Simulation summary

crystal	symmetry	system	theory	remark	result
triclinic Sn2PbGe2STe4	P1, no. 1	-	DFT-HSE06	doubtful: it includes the strain energy of another functional's geometry	formation energy referenced to the Cm phases of Sn2Ge3STe4 and Sn2Pb3STe4 -3.674 meV atom⁻¹
In4Ga3P2As5	R3m	neutral As vacancy (site 1 of 5), 42-atom cell	PBEsol0	doubtful	computed HOMO-LUMO gap 0.000 eV; total magnetic moment per cell 0.500 Bohr magnetons; maximum local spin moment 0.076 Bohr magnetons
cubic Au2Al	Fm-3m, no. 225	(110) surface, film 8.5 angstroms in thickness	DFT-r2SCAN	-	mean distance to the closest neighbouring atom 2.577 angstrom; slab thickness between the outermost nuclei 6.380 angstrom; shortest nearest-neighbor distance 2.547 angstrom
chalcopyrite-type CuPN2	-	Ru at the Cu position, 1-in-8 replacement	DFT-PBEsol	-	total magnetic moment per cell 1.031 Bohr magnetons; maximum local spin moment 0.528 Bohr magnetons